mBEEF run on Hf₅S₅Se₃Te₂ in Cm finished: calculated max. energy gap near EF = 0.322 eV, calculated highest occupied to lowest unoccupied eigenvalue gap = 0.322 eV
r²SCAN run on BeP₄Si₂Zn in I4̄, In on the Zn site (In_Zn), 1-in-5 replacement finished: calculated max. energy gap near EF = 1.580 eV, calculated highest occupied to lowest unoccupied eigenvalue gap = 0.000 eV
HSE run on ordered AlAs₀.₈₇₅Sb₀.₁₂₅ in Cm, neutral As monovacancy (V_As) (site 1 of 7), 48-site supercell finished: calculated max. energy gap near EF = 0.621 eV, calculated highest occupied to lowest unoccupied eigenvalue gap = 0.000 eV
LDA run on ZnIn2SnO6 in R3, Ge substituting for Sn, 1 in 7 finished: calculated max. energy gap near EF = 1.112 eV, calculated highest occupied to lowest unoccupied eigenvalue gap = 1.112 eV